Calculated properties

According to PBE+D3(BJ), a sheet of PdTa2S3Se3 (Cm) (1 layer) has a density of states N(E) averaged over approximately E_F ± 0.2 eV of 0.142 states/eV per atom.
At the LDA level, MoGeSi (I4mm) shows a density of states N(E) averaged over approximately E_F ± 0.2 eV of 0.134 states/eV per atom.
At the optB88-vdW level, a SrPd2Ge2(100) slab (I4/mmm) (8.7 Å film) shows a density of states N(E) averaged over approximately E_F ± 0.2 eV of 0.569 states/eV per atom.
According to LDA, an atomically thin sheet of In2GaTe4 (P3m1) (2 layers) has a density of states N(E) averaged over approximately E_F ± 0.2 eV of 0.468 states/eV per atom.
According to r2SCAN, CePd2Ga2 (P4/nmm) has a density of states N(E) averaged over approximately E_F ± 0.2 eV of 0.850 states/eV per atom, a spin polarisation near the Fermi level of 16.01 % and a maximum atom-resolved spin moment of 0.905 μB.
According to PBE, the (010) surface of RuNi3N (C2/m) (11.8 Å film) has a density of states N(E) averaged over approximately E_F ± 0.2 eV of 1.004 states/eV per atom.
According to PBEsol, an Ag2CuIn(11-20) slab (P3m1) (7.4 Å film) (remark: doubtful) has a density of states N(E) averaged over approximately E_F ± 0.2 eV of 0.363 states/eV per atom.
According to PBE, a Ti2CN(110) slab (P4/mmm) (6.4 Å film) has a density of states N(E) averaged over approximately E_F ± 0.2 eV of 0.319 states/eV per atom.